At the LDA level, ZrHfSr2O6 in Pmm2, orthorhombic (external pressure of 12 GPa) shows a me* of 0.52 mₑ.
According to GGA-PBEsol, ZrHfSrBaO6 in R-3m, rhombohedral (-1% strain applied along the [1-100] axis) has a me* of 0.48 mₑ.
According to GGA-PBEsol, GaSc3O6 in R3, rhombohedral (at the lattice parameters of In3GaO6) has a me* of 1.70 mₑ.
At the GGA-PBE level, Hf4SO7 in P1, triclinic (-1% strain applied along the [010] axis) (remark: doubtful) shows a me* of 1.08 mₑ.